crystal & space group & case & method & remark & E_f [eV per atom] \\
\hline
Hf4Zr2CN5 & C2/m & - & SOGGA & doubtful: it includes the strain energy of another functional's geometry & -1.84 \\
RhRu5Ta6 & C2/m & - & r2SCAN+SOC & doubtful: it includes the strain energy of another functional's geometry & -0.43 \\
SnHf2SSe5 & Cm & sheet, number of layers: 1 & SCAN+rVV10 & doubtful: it includes the strain energy of another functional's geometry & -1.03 \\
CsRbV2N4 & F-43m & - & DFT (PBEsol) & doubtful & -0.88 \\
AgCuK4Cs6Sb4 & P2/m & - & r2SCAN meta-GGA & - & -0.53 \\
Pd2NiPt3Si4 & Amm2 & - & PET-OMat-S (machine-learned potential) & - & -0.49 \\
Ti3Te2Se2 & Pm & - & MACE-MPA-0 (machine-learned potential) & - & -0.98 \\
Ni4CuTi & R3m & - & r2SCAN meta-GGA & - & -0.16 \\